Simulation summary

According to HSE06 on r2SCAN geometries, germanium (space group Fd-3m) substitutionally doped with silicon to 6.8×10²⁰ atoms/cm³ (1.56 atomic percent) (neutral dopants in a periodic supercell, undoped r2SCAN lattice parameters, without SOC, CBM taken at L) (remark: not checked against measurements) has a Γ-valley offset from the conduction band edge in the undoped material of -0.042 eV, a change in Γ-valley energy upon doping, measured from the conduction band edge of 0.019 eV, an E<sub>Δ</sub> − E<sub>CBM</sub> (undoped, valley at k = 0.81 k<sub>X</sub>) of 0.322 eV and a doping-induced shift of the conduction band valley at 0.81 of the way from Γ to X relative to the band edge of -0.012 eV.